DFT results

When MnCo2InN (space group P4/mmm) is calculated with r2SCAN, the density of states N(E) averaged over approximately EF ± 0.2 eV is 0.455 states/eV per atom, the spin polarisation in the vicinity of the Fermi level is -54.30 % and the largest atomic spin magnetic moment is 3.331 μB.